With r2SCAN, we obtain for Sn<sub>i</sub> diffusion in TiTaN<sub>2</sub> (space group I4<sub>1</sub>/amd, No. 141) (ordered alloy) a Q<sub>B</sub>(Sn, TS) from Bader charge analysis of -0.08 e, a local magnetic moment on Sn in the transition state of 0 μ_B, a saddle-point relaxation volume of 36.4 Å^3, a d<sub>min</sub>(Sn-N) at the TS of 2.23 angstrom, a d<sub>min</sub>(Sn-Ti) at the TS of 2.40 angstrom and a d<sub>min</sub>(Sn-Ta) at the TS of 2.55 angstrom.
Calculations on Sc<sub>Hf</sub>–Sc<sub>Hf</sub> in m-HfO<sub>2</sub> (charge 0, atom: O with 1 O at 1.49 Å, 2 Hf at 2.20 Å and 1 Sc at 2.26 Å, 2.3 Å from the defect) with PBEsol ΔSCF on r²SCAN geometries (remark: such values missed their lab check; less sure, as charge may have moved towards the hole) yield an O 1s BE shift referenced to the same crystallographic site in the pristine host of 2.68 eV and an O 1s core-level shift with respect to the site-averaged pristine bulk value of 2.44 eV.